hexagonal Mn2Ge (P-62m), (10-10) slab, film thickness 5.6 Å; r2SCAN; N(E) within ~0.2 eV of EF: 0.705 states/eV per atom; spin polarisation in the vicinity of the Fermi level: -35.96 %; largest single-site spin moment (m_max): 3.950 μ_B
trigonal LuLiTe2 (P-3m1), (11-20) slab, film thickness 6.3 Å; HSE06; mean nearest-neighbour distance: 2.842 Å; slab thickness between the outermost nuclei: 4.467 Å; minimum distance between any two atoms: 2.772 Å
triclinic ordered In0.2Ga0.2Al0.6P (P1), neutral Ga vacancy defect (Vac_Ga), supercell size: 40 atoms; HSE06 (remark: doubtful: the cells may be in different spin or electronic states, so their differences needn't come from the stated change); calculated width of the largest electronic gap close to EF: 1.712 eV; calculated E_LUMO − E_HOMO: 0.000 eV
Ta2Ru3Co3 (Pmm2); PBEsol+DMFT; largest screened d-shell local moment in the paramagnetic phase: 0.341 μ_B; instantaneous d-shell moment (maximum over sites): 1.523 μ_B
monoclinic ordered In0.4Al0.6N (C2), (100) slab, film thickness 14.6 Å; HSE06; surface energy γ: 2.78 J/m²
tetragonal La5CS4 (I4/m), (110) slab, film thickness 6.4 Å; r2SCAN; N(E) within ~0.2 eV of EF: 0.514 states/eV per atom
rocksalt SnSe (Fm-3m), P-on-Sn substitution (P_Sn), substituted fraction x = 1/16; HSE06 (remark: doubtful: it includes the strain energy of another functional's geometry); substitution energy: 1.89 eV
Co8Al (I4/mmm), (001) surface, 7.0 Å film; PBEsol; surface energy γ: 2.86 J/m²
tetragonal InPO4 (I-4); PBEsol (remark: without LO-TO splitting); highest optical phonon frequency at Γ: 1012 cm^-1
rhombohedral TaBiBa2O6, Re-on-Ta substitution (Re_Ta), substituted fraction x = 1/4; GAM; total spin magnetic moment of the cell: 1.998 μ_B; largest single-site spin moment (m_max): 1.459 μ_B
kesterite Cu2ZnSnSe4 (I-4), Ga substituting for Sn, 1 in 4; HSE06 (remark: doubtful); calculated width of the largest electronic gap close to EF: 0.862 eV [measured: undoped Cu2ZnSnSe4 (kesterite, I-4): band gap = 1.05 eV (300 K, direct)]
cubic SnTa3 (Pm-3n), Ca-on-Sn substitution (Ca_Sn), substituted fraction x = 1/8; r2SCAN; N(E) within ~0.4 eV of EF: 0.887 states/eV per atom
monoclinic Cu7Ni3 (C2/m); LDA; N(E) within ~0.2 eV of EF: 0.623 states/eV per atom
orthorhombic PdCrAs (Pnma); r2SCAN; a: 6.451 Å; b lattice parameter: 3.783 Å; cell length c: 7.636 Å; density: 8.316 g/cm^3; mean nearest-neighbour distance: 2.490 Å; minimum distance between any two atoms: 2.432 Å
orthorhombic Pt2MoSi2Ge (Pmc21), (010) slab, film thickness 9.3 Å; TM (remark: doubtful: it includes the strain energy of another functional's geometry); surface energy γ: 2.90 J/m²
trigonal PtSn3S4Se4 (P3m1), Al-on-Sn substitution (Al_Sn) (site 1 of 3), substituted fraction x = 1/9; r2SCAN; calculated width of the largest electronic gap close to EF: 0.487 eV; calculated E_LUMO − E_HOMO: 0.000 eV
Sc4C2Bi (R-3m), Pb substituting for Bi, 1 in 4; PBEsol; N(E) within ~0.4 eV of EF: 0.592 states/eV per atom
orthorhombic Ru3Ba4O10 (Cmce); MACE-MPA-0 (machine-learned potential); Voigt–Reuss–Hill shear modulus: 32.62 GPa; modulus of elasticity (Hill average): 87.10 GPa; ν_VRH: 0.335
reidite (ZrSiO4) (I41/a), Li substituting for Si, 1 in 4; mBJ; total spin magnetic moment of the cell: 3 μ_B; largest single-site spin moment (m_max): 0.748 μ_B
orthorhombic ordered In0.8Ga0.2Te (Immm); PBEsol; Voigt–Reuss–Hill shear modulus: 18.67 GPa; modulus of elasticity (Hill average): 49.70 GPa; ν_VRH: 0.331; vL (polycrystal): 3.288 km s⁻¹; transverse wave speed cT in a polycrystalline solid: 1.651 km s⁻¹; θD^el: 180.9 K
monoclinic ordered Cs0.5K0.5O (C2/c), neutral Cs vacancy defect (Vac_Cs), 32-atom supercell, referenced to the pure elements; SevenNet-0+D3(BJ) (machine-learned potential) (remark: doubtful: the cell's symmetry or starting geometry may have kept it from a lower structure); defect formation enthalpy ΔHf: 1.48 eV
GeS, Al-on-Ge substitution (Al_Ge) in a sheet, substituted fraction x = 1/16; HISS; calculated width of the largest electronic gap close to EF: 1.889 eV; calculated E_LUMO − E_HOMO: 1.334 eV; total spin magnetic moment of the cell: 1 μ_B; largest single-site spin moment (m_max): 0.222 μ_B
La3IrPt2 (C2/m), Ni substituting for Pt (site 1 of 2), 1 in 12; r²SCAN+rVV10; N(E) within ~0.4 eV of EF: 0.588 states/eV per atom
L12 Co3Ta, Mo-on-Ta substitution (Mo_Ta), substituted fraction x = 1/8; SCAN+rVV10 (remark: doubtful: it includes the strain energy of another functional's geometry); substitution energy: 1.03 eV
Ca8Ta8SO27 (Pmm2); HSE06; a: 7.360 Å; b lattice parameter: 7.590 Å; cell length c: 10.43 Å
Pb3CdTe4 (Cmmm), Ag substituting for Pb (site 2 of 2), 1 in 12; PET-OMat-S (machine-learned potential); substitution energy: 0.93 eV
trigonal GaIn3Sc2N6 (P3m1), Mg-on-In substitution (Mg_In) (site 1 of 3), substituted fraction x = 1/9; r2SCAN (remark: doubtful); substitution energy: -1.09 eV
monoclinic SnNb3S8 (Cm); MS-PBEl (remark: doubtful: the average over energy may be far from the value at the Fermi level itself, and can even change the other way); N(E) within ~0.4 eV of EF: 0.589 states/eV per atom
hexagonal Zn6Hf2Y (P6/mmm), neutral antisite Y on the Zn sublattice (Y_Zn), supercell size: 27 atoms; mBEEF; N(E) within ~0.4 eV of EF: 0.531 states/eV per atom
rhombohedral TiTl2LiCl6 (R-3), (10-10) slab, film thickness 6.0 Å; r²SCAN+rVV10; CBM depth below vacuum: 4.14 eV
Ba2Zn3In4Sn (P-4m2), neutral Zn-on-In antisite (site 2 of 3), 30-atom cell; optPBE-vdW; N(E) within ~0.4 eV of EF: 0.401 states/eV per atom
hexagonal Ga6Ni4Y (P-6m2); PBEsol; N(E) within ~0.4 eV of EF: 0.388 states/eV per atom